{"formula": "HfSi2", "sg": "P6222", "case": "on the lattice of VSi2", "xc": "r2SCAN+rVV10", "density of electronic states g(E) within roughly 0.2 eV on either side of the Fermi level [states/eV per atom]": 0.294}
{"formula": "Rb3K3TeS2Se3", "sg": "R3", "case": "+0.75% uniaxial strain along [1-100]", "xc": "DFT-HSE06", "avg. transverse strain εT [%]": -0.232}